Computed values

We ran r2SCAN meta-GGA on the (100) surface of TaCo5 (Cmmm, No. 65) (5.3 Å thick film) and found that its surface energy is 2.65 J/m^2.

We ran MACE-MPA-0 (machine-learned potential) on the (100) surface of LaRhSb2 (P4/nmm, No. 129) (13.1 Å thick film) and found that its surface energy is 0.64 J/m^2.

When the (100) surface of Ta7Nb (I4/mmm, No. 139) (7.0 Å thick film) is calculated with vdW-DF2 (remark: doubtful: it includes the strain energy of another functional's geometry), the surface energy is 1.93 J/m^2.

We ran r2SCAN+D3(BJ) on the (10-10) surface of AgAlS2 (R-3m, No. 166) (10.1 Å thick film) and found that its surface energy is 1.30 J/m^2.

When the (110) surface of Cs2NaCrF6 (Fm-3m, No. 225) (9.2 Å thick film) is calculated with LDA+U (remark: doubtful: it includes the strain energy of another functional's geometry), the surface energy is 0.57 J/m^2.

We ran HSE06 hybrid DFT on the (11-20) surface of ScAgTe2 (R3m, No. 160) (4.2 Å thick film) and found that its surface energy is 0.27 J/m^2.

When the (100) surface of Pt5Ge2 (C2/c) (10.7 Å film) is calculated with PET-MAD-S 1.6 (machine-learned potential) (remark: doubtful), the surface energy is 1.18 J/m^2.

When the (10-10) surface of Sc3Rh2In3 (P-62m, No. 189) (6.4 Å thick film) is calculated with rMS-RPBEl (remark: doubtful: it includes the strain energy of another functional's geometry), the surface energy is 1.53 J/m^2.

When the (100) surface of Ag2SnSTe2 (Cmc21) (6.6 Å film) is calculated with r2SCAN+D3(BJ), the surface energy is 0.26 J/m^2.

We ran r2SCAN meta-GGA on the (11-20) surface of MgHg2Zn2Te5 (R3m, No. 160) (6.7 Å thick film) and found that its surface energy is 0.25 J/m^2.

We ran BEEF-vdW on the (11-20) surface of AgCu4Al3 (P3m1, No. 156) (5.5 Å thick film) (remark: doubtful: it includes the strain energy of another functional's geometry) and found that its surface energy is 1.12 J/m^2.

We ran PET-MAD-S 1.6 (machine-learned potential) on the (110) surface of zinc-blende ZnPo (15.5 Å thick film) and found that its surface energy is 0.32 J/m^2.

When the (11-20) surface of MgLaSc2Pd4 (R-3m, No. 166) (9.1 Å thick film) is calculated with r2SCAN+D3(BJ)-ATM (remark: doubtful: it includes the strain energy of another functional's geometry), the surface energy is 1.39 J/m^2.

When the (110) surface of Pt3Au (P4/mmm, No. 123) (7.9 Å thick film) is calculated with PET-OMat-S (machine-learned potential), the surface energy is 1.61 J/m^2.

We ran DFT (PBEsol) on the (001) surface of RbSb (P212121, No. 19) (6.4 Å thick film) and found that its surface energy is 0.17 J/m^2.

When the (110) surface of Fe7Co (Fmmm, No. 69) (5.9 Å thick film) is calculated with PET-OMat-S (machine-learned potential), the surface energy is 2.45 J/m^2.